Calculated properties

PET-OMat-S (machine-learned potential) gives BaSrIrAl (#8) an atomic volume of 34.7 Å^3/atom.

HSE gives double perovskite Ca2AlTaO6 an atomic volume of 11.1 Å^3/atom.

DFT-LDA predicts that Mg4Zn4SeTe7 (#25) has an atomic volume of 29.3 Å^3/atom.

PET-OMat-S (machine-learned potential) gives Hg2SiS4 (#121) an atomic volume of 25.8 Å^3/atom.

GGA-PBEsol gives Mg4Ag5Zn (#123) an atomic volume of 17.1 Å^3/atom.

GGA-PBEsol gives Fe4PdPtB4 (P4/m) an atomic volume of 9.4 Å^3/atom.

MACE-MPA-0 (machine-learned potential) gives Ba2Ta2O7 (#12) an atomic volume of 21.1 Å^3/atom.

GGA-PBEsol predicts that GaB3P4 (#38) has an atomic volume of 14.3 Å^3/atom.